First-principles data

Formula; System; Method; Remark; Stable charge state q for E_F = E_V (Si) [e]; Most stable charge state for a Fermi level at the Si conduction-band edge [e]
N_Si point defect near the SiO2/Si(001) interface; 1.4 Å into the Si from interface 2, at a site bonded to 4 Si; DFT (r2SCAN); "one site in one model; shallow levels aren't counted"; 0.00; -1